Computed values

## ordered TiSi₀.₇₅Ge₀.₂₅ (space group No. 10), neutral titanium on the silicon site (site 2 of 3), 32-atom cell, chemical potentials of the pure elements
r²SCAN results
remark: doubtful: it includes the strain energy of another functional's geometry
formation energy: 0.68 eV

## calcite-type MgCO₃, neutral vacancy on the magnesium sublattice, 40-atom cell, chemical potentials of the pure elements
LAK results
remark: doubtful: it includes the strain energy of another functional's geometry
formation energy: 10.30 eV

## LiTa₂S₄, neutral vacancy on the sulfur sublattice (6-fold site) in a sheet, 28-atom cell, chemical potentials of the pure elements
RPBE results
remark: doubtful: it includes the strain energy of another functional's geometry
formation energy: 3.54 eV

## In₂GaP₃ (space group No. 156), neutral vacancy on the indium sublattice (site 1 of 2), 24-atom cell, chemical potentials of the pure elements
r²SCAN+D3(BJ)-ATM results
remark: doubtful: it includes the strain energy of another functional's geometry
formation energy: 4.46 eV

## Bi₂Sb₂Se₃Te₃, neutral vacancy on the tellurium sublattice (next to 3 Bi) in a sheet, 20-atom cell, chemical potentials of the pure elements
GGA-PBE results
formation energy: 1.08 eV

## WMoSSe₃ (space group No. 156), neutral vacancy on the tungsten sublattice, 24-atom cell, chemical potentials of the pure elements
PBE+D3(BJ) results
formation energy: 5.32 eV

## rock-salt YS, neutral vacancy on the sulfur sublattice, 32-atom supercell, Y-rich conditions
PET-OMat-S (machine-learned potential) results
formation energy: 0.04 eV

## GaSb, neutral vacancy on the gallium sublattice, 32-atom supercell, Sb-rich conditions
PW91 results
remark: doubtful: it includes the strain energy of another functional's geometry
formation energy: 1.29 eV